Relaxed structures from a DFT study of the reaction GaMe3 → GaMe2* + Me* (dissociative adsorption) on bare TiN(100)

They can include metastable forms and reference structures, such as a clean host or a free molecule. Learned potentials proposed many of the starting structures, and made any amorphous part.

A slab (C3GaH9N52Ti52), relaxed in r2SCAN+rVV10 with the first 52 atoms held:
117
Lattice="10.77 0 0 0 10.77 0 0 0 22.5" pbc="T T F"
N 0 0 6
Ti 2.071 0.414 6
N 4.142 0.828 6
Ti 6.214 1.243 6
N 8.285 1.657 6
Ti 10.356 2.071 6
N 1.657 2.485 6
Ti 3.728 2.9 6
N 5.799 3.314 6
Ti 7.87 3.728 6
N 9.942 4.142 6
Ti 1.243 4.557 6
N 3.314 4.971 6
Ti 5.385 5.385 6
N 7.456 5.799 6
Ti 9.527 6.214 6
N 0.828 6.628 6
Ti 2.9 7.042 6
N 4.971 7.456 6
Ti 7.042 7.87 6
N 9.113 8.285 6
Ti 0.414 8.699 6
N 2.485 9.113 6
Ti 4.557 9.527 6
N 6.628 9.942 6
Ti 8.699 10.356 6
Ti 0 0 8.112
N 2.071 0.414 8.112
Ti 4.142 0.828 8.112
N 6.214 1.243 8.112
Ti 8.285 1.657 8.112
N 10.356 2.071 8.112
Ti 1.657 2.485 8.112
N 3.728 2.9 8.112
Ti 5.799 3.314 8.112
N 7.87 3.728 8.112
Ti 9.942 4.142 8.112
N 1.243 4.557 8.112
Ti 3.314 4.971 8.112
N 5.385 5.385 8.112
Ti 7.456 5.799 8.112
N 9.527 6.214 8.112
Ti 0.828 6.628 8.112
N 2.9 7.042 8.112
Ti 4.971 7.456 8.112
N 7.042 7.87 8.112
Ti 9.113 8.285 8.112
N 0.414 8.699 8.112
Ti 2.485 9.113 8.112
N 4.557 9.527 8.112
Ti 6.628 9.942 8.112
N 8.699 10.356 8.112
N -0.001 0 10.236
Ti 2.069 0.417 10.219
N 4.142 0.828 10.239
Ti 6.21 1.258 10.23
N 8.282 1.661 10.24
Ti 10.352 2.07 10.219
N 1.659 2.487 10.239
Ti 3.742 2.907 10.235
N 5.799 3.315 10.247
Ti 7.851 3.741 10.249
N 9.94 4.141 10.24
Ti 1.25 4.557 10.227
N 3.319 4.972 10.241
N 7.457 5.798 10.247
Ti 9.513 6.21 10.228
N 0.827 6.627 10.238
Ti 2.908 7.039 10.221
N 4.974 7.453 10.242
Ti 7.041 7.851 10.235
N 9.112 8.284 10.237
Ti 0.415 8.699 10.22
N 2.486 9.114 10.236
Ti 4.559 9.523 10.228
N 6.628 9.941 10.241
Ti 8.698 10.354 10.219
Ti 5.401 5.375 10.273
Ti 0.001 0 12.232
Ti 4.132 0.81 12.233
Ti 8.299 1.656 12.232
Ti 1.658 2.476 12.232
Ti 9.958 4.133 12.233
Ti 3.261 4.973 12.239
Ti 0.818 6.636 12.228
Ti 4.955 7.506 12.242
Ti 9.116 8.3 12.231
Ti 2.474 9.114 12.23
Ti 6.634 9.949 12.232
Ti 5.798 3.258 12.296
Ti 7.511 5.812 12.297
N 2.067 0.413 12.386
N 6.217 1.227 12.379
N 10.359 2.067 12.386
N 3.715 2.892 12.372
N 7.886 3.719 12.383
N 1.242 4.556 12.398
N 5.377 5.39 12.448
N 9.542 6.22 12.375
N 2.891 7.047 12.359
N 7.043 7.884 12.372
N 0.414 8.703 12.387
N 4.551 9.528 12.399
N 8.703 10.357 12.387
H 8.359 5.884 14.439
H 6.023 2.473 14.452
Ga 5.629 5.24 14.497
C 5.537 3.29 14.999
C 7.42 6.03 14.986
H 4.159 7.354 15.029
H 3.152 5.911 15.075
H 4.504 2.989 15.182
H 7.32 7.099 15.18
C 4.15 6.294 15.306
H 7.599 5.523 15.941
H 6.066 3.304 15.959
H 4.276 6.246 16.392

A slab (C3GaH9N52Ti52), relaxed in r2SCAN+rVV10 with the first 52 atoms held:
117
Lattice="10.77 0 0 0 10.77 0 0 0 22.5" pbc="T T F"
N 0 0 6
Ti 2.071 0.414 6
N 4.142 0.828 6
Ti 6.214 1.243 6
N 8.285 1.657 6
Ti 10.356 2.071 6
N 1.657 2.485 6
Ti 3.728 2.9 6
N 5.799 3.314 6
Ti 7.87 3.728 6
N 9.942 4.142 6
Ti 1.243 4.557 6
N 3.314 4.971 6
Ti 5.385 5.385 6
N 7.456 5.799 6
Ti 9.527 6.214 6
N 0.828 6.628 6
Ti 2.9 7.042 6
N 4.971 7.456 6
Ti 7.042 7.87 6
N 9.113 8.285 6
Ti 0.414 8.699 6
N 2.485 9.113 6
Ti 4.557 9.527 6
N 6.628 9.942 6
Ti 8.699 10.356 6
Ti 0 0 8.112
N 2.071 0.414 8.112
Ti 4.142 0.828 8.112
N 6.214 1.243 8.112
Ti 8.285 1.657 8.112
N 10.356 2.071 8.112
Ti 1.657 2.485 8.112
N 3.728 2.9 8.112
Ti 5.799 3.314 8.112
N 7.87 3.728 8.112
Ti 9.942 4.142 8.112
N 1.243 4.557 8.112
Ti 3.314 4.971 8.112
N 5.385 5.385 8.112
Ti 7.456 5.799 8.112
N 9.527 6.214 8.112
Ti 0.828 6.628 8.112
N 2.9 7.042 8.112
Ti 4.971 7.456 8.112
N 7.042 7.87 8.112
Ti 9.113 8.285 8.112
N 0.414 8.699 8.112
Ti 2.485 9.113 8.112
N 4.557 9.527 8.112
Ti 6.628 9.942 8.112
N 8.699 10.356 8.112
N 0 0 10.241
Ti 2.067 0.445 10.223
N 4.14 0.829 10.239
Ti 6.205 1.245 10.222
N 8.289 1.661 10.244
Ti 10.389 2.081 10.212
N 1.657 2.485 10.243
Ti 3.692 2.892 10.219
N 5.796 3.314 10.242
Ti 7.889 3.739 10.23
Ti 1.23 4.527 10.239
N 3.313 4.967 10.244
Ti 5.4 5.385 10.234
N 7.462 5.797 10.249
Ti 2.885 7.032 10.234
N 4.968 7.454 10.239
Ti 7.048 7.861 10.231
N 9.117 8.283 10.246
Ti 0.417 8.692 10.234
N 2.484 9.118 10.242
Ti 4.555 9.526 10.223
N 6.627 9.941 10.237
Ti 8.697 10.363 10.219
N 9.942 4.142 10.261
Ti 9.536 6.191 10.262
N 0.828 6.617 10.255
Ti 0.007 0.007 12.234
Ti 4.144 0.829 12.235
Ti 8.266 1.641 12.235
Ti 5.809 3.309 12.229
Ti 3.322 4.961 12.237
Ti 4.957 7.46 12.235
Ti 9.11 8.324 12.236
Ti 2.488 9.113 12.232
Ti 6.621 9.941 12.232
Ti 9.952 4.062 12.338
N 1.259 4.546 12.345
Ti 7.412 5.807 12.279
N 9.52 6.251 12.341
Ti 0.866 6.655 12.286
N 2.076 0.406 12.359
N 6.211 1.242 12.388
N 10.353 2.059 12.374
N 3.739 2.898 12.354
N 7.858 3.71 12.358
N 5.381 5.38 12.393
N 2.906 7.043 12.395
N 7.036 7.88 12.371
N 0.416 8.708 12.376
N 4.555 9.53 12.385
N 8.696 10.356 12.39
Ti 1.682 2.479 12.545
Ga 9.653 5.645 14.385
H 6.94 5.831 14.614
H 1.362 6.795 14.58
C 1.781 2.467 14.688
H 2.569 1.805 15.065
H 0.826 2.141 15.113
H 1.978 3.477 15.065
C 7.847 6.195 15.121
C 0.39 6.799 15.097
H 7.737 7.272 15.261
H 0.108 7.84 15.264
H 7.803 5.718 16.105
H 0.619 6.346 16.067

A slab (C3GaH9N52Ti52), relaxed in r2SCAN+rVV10 with the first 52 atoms held:
117
Lattice="10.77 0 0 0 10.77 0 0 0 22.5" pbc="T T F"
N 0 0 6
Ti 2.071 0.414 6
N 4.142 0.828 6
Ti 6.213 1.243 6
N 8.285 1.657 6
Ti 10.356 2.071 6
N 1.657 2.485 6
Ti 3.728 2.9 6
N 5.799 3.314 6
Ti 7.87 3.728 6
N 9.941 4.142 6
Ti 1.243 4.557 6
N 3.314 4.971 6
Ti 5.385 5.385 6
N 7.456 5.799 6
Ti 9.527 6.213 6
N 0.828 6.628 6
Ti 2.9 7.042 6
N 4.971 7.456 6
Ti 7.042 7.87 6
N 9.113 8.285 6
Ti 0.414 8.699 6
N 2.485 9.113 6
Ti 4.557 9.527 6
N 6.628 9.941 6
Ti 8.699 10.356 6
Ti 0 0 8.112
N 2.071 0.414 8.112
Ti 4.142 0.828 8.112
N 6.213 1.243 8.112
Ti 8.285 1.657 8.112
N 10.356 2.071 8.112
Ti 1.657 2.485 8.112
N 3.728 2.9 8.112
Ti 5.799 3.314 8.112
N 7.87 3.728 8.112
Ti 9.941 4.142 8.112
N 1.243 4.557 8.112
Ti 3.314 4.971 8.112
N 5.385 5.385 8.112
Ti 7.456 5.799 8.112
N 9.527 6.213 8.112
Ti 0.828 6.628 8.112
N 2.9 7.042 8.112
Ti 4.971 7.456 8.112
N 7.042 7.87 8.112
Ti 9.113 8.285 8.112
N 0.414 8.699 8.112
Ti 2.485 9.113 8.112
N 4.557 9.527 8.112
Ti 6.628 9.941 8.112
N 8.699 10.356 8.112
N 0.002 0.001 10.236
Ti 2.071 0.42 10.218
N 4.141 0.831 10.242
Ti 6.21 1.258 10.231
N 8.284 1.659 10.237
Ti 10.354 2.071 10.22
N 1.66 2.488 10.241
N 5.797 3.314 10.247
Ti 7.85 3.729 10.235
N 9.941 4.142 10.241
Ti 1.261 4.559 10.229
N 3.315 4.971 10.247
N 7.453 5.796 10.242
Ti 9.524 6.212 10.227
N 0.829 6.628 10.239
Ti 2.908 7.027 10.237
N 4.972 7.452 10.242
Ti 7.039 7.862 10.221
N 9.113 8.285 10.237
Ti 0.417 8.701 10.219
N 2.487 9.112 10.239
Ti 4.557 9.522 10.227
N 6.628 9.943 10.238
Ti 8.701 10.356 10.219
Ti 3.74 2.919 10.251
Ti 5.376 5.37 10.272
Ti 4.132 0.812 12.235
Ti 8.301 1.655 12.232
Ti 1.654 2.47 12.233
Ti 9.949 4.138 12.232
Ti 7.507 5.816 12.241
Ti 0.81 6.639 12.233
Ti 4.974 7.512 12.241
Ti 9.115 8.296 12.231
Ti 2.477 9.111 12.233
Ti 6.636 9.952 12.23
Ti 0.001 10.768 12.233
Ti 5.813 3.26 12.299
Ti 3.256 4.972 12.299
N 2.068 0.412 12.386
N 6.221 1.228 12.377
N 10.358 2.068 12.388
N 3.719 2.884 12.385
N 7.885 3.727 12.373
N 1.227 4.553 12.377
N 5.391 5.395 12.446
N 9.528 6.219 12.4
N 2.892 7.055 12.373
N 7.048 7.88 12.361
N 0.413 8.703 12.388
N 4.557 9.529 12.4
N 8.703 10.357 12.386
H 5.918 2.43 14.437
H 2.443 4.761 14.427
Ga 5.225 5.148 14.493
C 6.038 3.37 14.99
C 3.27 5.213 14.989
H 7.3 6.657 15.065
H 5.843 7.644 15.054
H 7.102 3.49 15.198
H 2.98 6.241 15.215
C 6.234 6.654 15.311
H 5.523 3.177 15.938
H 3.284 4.645 15.925
H 6.152 6.546 16.397

A slab (C3GaH9N52Ti52), relaxed in r2SCAN+rVV10 with the first 52 atoms held:
117
Lattice="10.77 0 0 0 10.77 0 0 0 22.5" pbc="T T F"
N 0 0 6
Ti 2.071 0.414 6
N 4.142 0.828 6
Ti 6.214 1.243 6
N 8.285 1.657 6
Ti 10.356 2.071 6
N 1.657 2.485 6
Ti 3.728 2.9 6
N 5.799 3.314 6
Ti 7.87 3.728 6
N 9.942 4.142 6
Ti 1.243 4.557 6
N 3.314 4.971 6
Ti 5.385 5.385 6
N 7.456 5.799 6
Ti 9.527 6.214 6
N 0.828 6.628 6
Ti 2.9 7.042 6
N 4.971 7.456 6
Ti 7.042 7.87 6
N 9.113 8.285 6
Ti 0.414 8.699 6
N 2.485 9.113 6
Ti 4.557 9.527 6
N 6.628 9.942 6
Ti 8.699 10.356 6
Ti 0 0 8.112
N 2.071 0.414 8.112
Ti 4.142 0.828 8.112
N 6.214 1.243 8.112
Ti 8.285 1.657 8.112
N 10.356 2.071 8.112
Ti 1.657 2.485 8.112
N 3.728 2.9 8.112
Ti 5.799 3.314 8.112
N 7.87 3.728 8.112
Ti 9.942 4.142 8.112
N 1.243 4.557 8.112
Ti 3.314 4.971 8.112
N 5.385 5.385 8.112
Ti 7.456 5.799 8.112
N 9.527 6.214 8.112
Ti 0.828 6.628 8.112
N 2.9 7.042 8.112
Ti 4.971 7.456 8.112
N 7.042 7.87 8.112
Ti 9.113 8.285 8.112
N 0.414 8.699 8.112
Ti 2.485 9.113 8.112
N 4.557 9.527 8.112
Ti 6.628 9.942 8.112
N 8.699 10.356 8.112
N -0.001 0 10.236
Ti 2.069 0.417 10.219
N 4.142 0.828 10.239
Ti 6.211 1.258 10.23
N 8.283 1.661 10.24
Ti 10.352 2.069 10.219
N 1.659 2.487 10.239
Ti 3.742 2.907 10.235
N 5.798 3.314 10.247
Ti 7.851 3.741 10.249
N 9.939 4.141 10.24
Ti 1.25 4.557 10.227
N 3.319 4.972 10.241
N 7.457 5.798 10.247
Ti 9.513 6.21 10.228
N 0.826 6.627 10.238
Ti 2.908 7.039 10.221
N 4.973 7.453 10.241
Ti 7.041 7.851 10.235
N 9.112 8.284 10.237
Ti 0.415 8.7 10.22
N 2.486 9.114 10.236
Ti 4.559 9.523 10.228
N 6.628 9.941 10.241
Ti 8.698 10.354 10.219
Ti 5.401 5.376 10.272
Ti 0.001 0 12.232
Ti 4.132 0.81 12.233
Ti 8.299 1.656 12.232
Ti 1.658 2.476 12.232
Ti 9.958 4.133 12.233
Ti 3.261 4.973 12.239
Ti 0.818 6.636 12.228
Ti 4.955 7.506 12.242
Ti 9.116 8.3 12.231
Ti 2.474 9.114 12.23
Ti 6.634 9.949 12.232
Ti 5.798 3.257 12.296
Ti 7.511 5.812 12.297
N 2.067 0.413 12.386
N 6.217 1.227 12.379
N 10.359 2.068 12.386
N 3.716 2.892 12.372
N 7.886 3.719 12.384
N 1.242 4.556 12.398
N 5.376 5.39 12.447
N 9.542 6.22 12.375
N 2.891 7.047 12.359
N 7.043 7.884 12.372
N 0.414 8.703 12.387
N 4.551 9.528 12.399
N 8.703 10.357 12.387
H 8.357 5.889 14.437
H 6.025 2.474 14.453
Ga 5.628 5.24 14.496
C 5.536 3.29 15
C 7.418 6.03 14.987
H 4.157 7.352 15.031
H 3.15 5.909 15.074
H 4.504 2.988 15.181
H 7.315 7.098 15.186
C 4.149 6.292 15.307
H 7.601 5.519 15.939
H 6.063 3.305 15.96
H 4.272 6.242 16.393
